Calculations on a primary knock-on carbon atom in C (space group No. 227) (bonded to 4 C, 184-atom cell at 0 K, kicked along [-0.04 -0.73 1], 35° from pointing at a bonded neighbour, on a line that passes 0.4 Å from the C atom 2.5 Å ahead) with r²SCAN molecular dynamics (remark: not checked against measurements; from the kinematics of one head-on collision with a free atom) yield an E_min of Xe ions to transfer E_d (any surviving defect) of 84.6 eV and a minimum incident electron energy to transfer the threshold displacement energy (any surviving defect) of 127 keV. Calculations on the reaction Mo(MeCp)(CO)2(NO) → Mo(MeCp)(CO)2* + NO* (Mo(MeCp)(CO)2(NO) = dicarbonyl(methylcyclopentadienyl)(nitrosyl)molybdenum) on bare (001) face of TiSi2 in the C54 structure (Strukturbericht notation) (1.57 nm² cell) with rev-vdW-DF2//r²SCAN+rVV10 (remark: r2SCAN+rVV10 missed its lab check on barriers; from a constrained structure, not a true saddle; the adsorbed molecule has a nearly broken bond; the slab has a lower form) yield a reaction barrier from the adsorbed state of 0.25 eV.